Simulation summary

compound & system & method & remark & result \\
\hline
amorphous indium-gallium oxide (1:5 In:Ga) & O atom (bonded to 1 In and 2 Ga; 2.98 Å from the defect) at an O vacancy holding two H (charge +2; as one H on metal and a hydroxyl; the missing O was bonded to 3 Ga; nearest metals Ga at 1.8 Å, Ga at 2.1 Å, Ga at 2.1 Å, Ga at 3.1 Å and Ga at 3.6 Å) & r²SCAN & such values missed their lab check; a learned potential made the glass & quadrupole coupling C_Q of ¹⁷O 6.56 MHz; field-gradient asymmetry η 0.26 \\
amorphous In-Ga oxide (In:Ga = 2:1) & O atom (bonded to 1 In and 2 Ga; 3.31 Å from the defect) at an O vacancy holding two H (charge 0; as two H on metals; the missing O was bonded to 1 In and 2 Ga; nearest metals Ga at 1.9 Å, Ga at 2.0 Å, In at 2.5 Å, In at 3.1 Å and In at 3.3 Å) & LAK on r2SCAN geometries & such values missed their lab check; a learned potential made the glass & quadrupole coupling C_Q of ¹⁷O 5.17 MHz \\
amorphous indium-gallium oxide (1:2 In:Ga) & O atom (bonded to 2 In and 1 Ga; 3.72 Å from the defect) at an O vacancy (charge 0; the missing O was bonded to 1 In and 2 Ga; nearest metals In at 1.7 Å, Ga at 1.8 Å, Ga at 2.8 Å, Ga at 3.1 Å and In at 3.3 Å) & HSE06 on r2SCAN geometries & such values missed their lab check; a learned potential made the glass; includes a lasting rearrangement of the glass & quadrupole coupling C_Q of ¹⁷O 6.14 MHz \\
amorphous Ga-Zn oxide (Ga:Zn = 5:1) & O atom (bonded to 2 Ga and 1 Zn; 3.99 Å from the defect) at an O vacancy (charge +2; the missing O was bonded to 3 Ga and 1 Zn; nearest metals Ga at 1.9 Å, Ga at 2.3 Å, Zn at 2.5 Å, Ga at 2.8 Å and Ga at 3.0 Å) & r²SCAN & such values missed their lab check; a learned potential made the glass; includes a lasting rearrangement of the glass & quadrupole coupling C_Q of ¹⁷O 6.21 MHz; field-gradient asymmetry η 0.60 \\
amorphous In-Zn oxide (In:Zn = 1:1) & O atom (bonded to 2 In and 2 Zn at 1.99 to 2.17 Å), defect-free, quenched sample 6 & r2SCAN with semicore states & such values missed their lab check; a learned potential made the glass; the sign means little, as η is near 1 & quadrupole coupling C_Q of ¹⁷O -2.73 MHz \\
amorphous mixed oxide of indium, gallium and zinc in the atomic proportions 3:2:1 & O atom (bonded to 3 In and 1 Ga; 2.67 Å from the defect) at an O vacancy holding two H (charge 0; as two H on metals; the missing O was bonded to 2 In and 1 Ga; nearest metals Ga at 2.0 Å, In at 2.0 Å, In at 2.2 Å, Ga at 3.2 Å and Ga at 3.4 Å) & r²SCAN & such values missed their lab check; a learned potential made the glass & quadrupole coupling C_Q of ¹⁷O 1.55 MHz; field-gradient asymmetry η 0.13 \\
amorphous gallium-zinc oxide (2:1 Ga:Zn) & O atom (bonded to 1 Ga and 3 Zn at 1.86 to 2.11 Å), defect-free, quenched sample 5 & LAK on r2SCAN geometries & such values missed their lab check; a learned potential made the glass & quadrupole coupling C_Q of ¹⁷O -2.11 MHz \\
amorphous gallium-zinc oxide (1:5 Ga:Zn) & O atom (bonded to 1 Ga and 3 Zn; 3.75 Å from the defect) at interstitial H (charge -1; as a hydroxyl; nearest metals Zn at 2.3 Å, Zn at 2.3 Å, Zn at 2.4 Å, Zn at 2.4 Å and Zn at 2.5 Å) & r²SCAN & such values missed their lab check; a learned potential made the glass; it may ionize in a larger cell; metals trap two of the electrons, and in HSE06 such forms are almost never as stable as charge +1; includes a lasting rearrangement of the glass & quadrupole coupling C_Q of ¹⁷O 2.88 MHz; field-gradient asymmetry η 0.42 \\
amorphous mixed oxide of indium, gallium and zinc in the atomic proportions 2:3:1 & O atom (bonded to 1 In and 2 Ga; 3.84 Å from the defect) at an O vacancy (charge +2; the missing O was bonded to 1 In and 2 Ga; nearest metals Ga at 2.2 Å, In at 2.2 Å, Ga at 2.8 Å, Zn at 3.0 Å and In at 3.1 Å) & r²SCAN & such values missed their lab check; a learned potential made the glass & quadrupole coupling C_Q of ¹⁷O 5.18 MHz; field-gradient asymmetry η 0.38 \\
amorphous In-Ga-Zn oxide (In:Ga:Zn = 3:1:1) & O atom (bonded to 2 In and 2 Zn; 2.96 Å from the defect) at an O vacancy (charge 0; the missing O was bonded to 3 In and 1 Zn; nearest metals In at 2.0 Å, In at 2.1 Å, Zn at 2.5 Å, In at 2.7 Å and Zn at 2.9 Å) & LAK on r2SCAN geometries & such values missed their lab check; a learned potential made the glass; it may ionize in a larger cell & quadrupole coupling C_Q of ¹⁷O 2.98 MHz \\
amorphous gallium-zinc oxide (1:1 Ga:Zn) & O atom (bonded to 1 Ga and 2 Zn; 3.81 Å from the defect) at an O vacancy with one H 3.9 Å away (charge -1; as H on metal; the missing O was bonded to 3 Ga; the metals nearest to the vacant site are Ga at 1.3 Å, Ga at 1.5 Å, Zn at 1.8 Å, Zn at 3.2 Å and Zn at 3.3 Å) & r²SCAN & such values missed their lab check; a learned potential made the glass; metals trap two of the electrons & quadrupole coupling C_Q of ¹⁷O 4.39 MHz; field-gradient asymmetry η 0.69 \\
amorphous indium-zinc oxide (5:1 In:Zn) & O atom (bonded to 4 In; 3.48 Å from the defect) at interstitial H (charge -1; as a hydroxyl; nearest metals In at 2.6 Å, In at 2.8 Å, In at 2.8 Å, In at 2.8 Å and In at 2.8 Å) & r²SCAN & such values missed their lab check; a learned potential made the glass; it may ionize in a larger cell; metals trap two of the electrons, and in HSE06 such forms are almost never as stable as charge +1; includes a lasting rearrangement of the glass; the sign means little, as η is near 1 & quadrupole coupling C_Q of ¹⁷O -1.91 MHz; field-gradient asymmetry η 0.94 \\
amorphous mixed oxide of indium, gallium and zinc in the atomic proportions 1:4:1 & O atom (bonded to 2 In and 2 Zn; to 2 In and 1 Zn without the defect; 2.86 Å from the defect) at an O vacancy (charge 0; the missing O was bonded to 1 Ga and 2 Zn; nearest metals Zn at 1.5 Å, Ga at 1.7 Å, Zn at 1.9 Å, Ga at 3.2 Å and In at 3.6 Å) & r²SCAN & such values missed their lab check; a learned potential made the glass; includes a lasting rearrangement of the glass & quadrupole coupling C_Q of ¹⁷O -3.33 MHz; field-gradient asymmetry η 0.79 \\
amorphous indium-zinc oxide (1:2 In:Zn) & O atom (bonded to 4 In; 2.50 Å from the defect) at interstitial H (charge -1; as H on metal; nearest metals Zn at 1.7 Å, Zn at 2.0 Å, In at 2.0 Å, In at 2.8 Å and Zn at 3.3 Å) & HSE06 on r2SCAN geometries & such values missed their lab check; a learned potential made the glass; it may ionize in a larger cell; usually not the lowest form at this charge & quadrupole coupling C_Q of ¹⁷O -1.47 MHz \\
amorphous indium-zinc oxide (2:1 In:Zn) & O atom (bonded to 1 In and 2 Zn; 3.78 Å from the defect) at interstitial H (charge +1; as a hydroxyl; nearest metals Zn at 2.3 Å, In at 2.6 Å, In at 2.7 Å, In at 2.7 Å and In at 2.8 Å) & HSE06 on r2SCAN geometries & such values missed their lab check; a learned potential made the glass; the structure isn't a minimum in HSE06 & quadrupole coupling C_Q of ¹⁷O 4.64 MHz \\
amorphous mixed oxide of indium, gallium and zinc in the atomic proportions 4:1:1 & O atom (neighbours Ga at 1.92 Å (which has 5 O), Ga at 1.95 Å (3 O), In at 2.19 Å (6 O), In at 2.28 Å (6 O); 3.08 Å from the defect) at an O vacancy with one H 3.2 Å away (charge -1; as H on metal; the missing O was bonded to 2 In, 1 Ga and 1 Zn; the metals nearest to the vacant site are Ga at 1.5 Å, In at 1.9 Å, In at 2.1 Å, Ga at 3.7 Å and In at 3.8 Å) & LAK on r2SCAN geometries & such values missed their lab check; a learned potential made the glass; it may ionize in a larger cell; metals trap two of the electrons, and in HSE06 such forms are almost never as stable as charge +1; includes a lasting rearrangement of the glass & quadrupole coupling C_Q of ¹⁷O 2.45 MHz; field-gradient asymmetry η 0.77 \\